Crystal  System  Theory  Remark  Result
Ta monomer at a close-packed step on Pt(100)  -  r²SCAN+rVV10  this method missed its lab check on metal adatoms; the adatom is metastable, as it's lower once it enters or rearranges the surface; the program warned about an electronic state  adsorption energy at the step foot, relative to the free atom (negative = bound) -10.097 eV
C adlayer on the Ir(100) surface  in-plane cell area 1.19 nm²  rev-vdW-DF2  -  φ (coverage 0.8 nm⁻²) 5.83 eV; mean Bader charge per adsorbate at 0.8 per nm² -0.57 e; φ (coverage 3.4 nm⁻²) 5.90 eV; mean Bader charge per adsorbate at 3.4 per nm² -0.58 e; φ (coverage 5.0 nm⁻²) 5.82 eV; mean Bader charge per adsorbate at 5.0 per nm² -0.58 e
zinc-blende aluminum arsenide  hafnium at the aluminum position, q = +1  PBEsol (partly with r²SCAN force constants) + T-matrix  not checked against measurements; the defect's scattering is probably a little low; a charged defect's resonance can depend on the cell's size  lowest phonon resonance frequency (sharp or broad resonance) in the scattering phase shifts 1.6 THz
gaseous ScEt2(OH)  name: diethyl(hydroxo)scandium  binary-encounter-Bethe (BEB) theory on G0W0 levels//ωB97X-D3(BJ)  not checked against measurements  total electron impact ionisation cross-section at 10 eV 0.670 Å²; total electron impact ionisation cross-section at 12 eV 1.54 Å²; total electron impact ionisation cross-section at 15 eV 3.65 Å²; total electron impact ionisation cross-section at 20 eV 7.88 Å²; total electron impact ionisation cross-section at 30 eV 13.7 Å²; total electron impact ionisation cross-section at 50 eV 18.2 Å²